DFT (LDA) run on PbBr₂ in Cmce, sheet, 4-layer slab finished: ionization potential = 6.7 eV
DFT-HSE06 run on rock-salt NaCl (110) surface in Fm-3m, 11.9 Å thin film finished: ionization potential = 7.2 eV [lab value: NaCl (Fm-3m): ionisation energy 8.54 eV (photoelectric threshold)]
PBE+D4 run on Au2S3 in Fdd2, (010) surface, 10.6 Å film finished: ionization potential = 5.2 eV
DFT (LDA) run on baddeleyite-type NbNO (001) surface, 10.3 Å thin film finished: ionization potential = 7.0 eV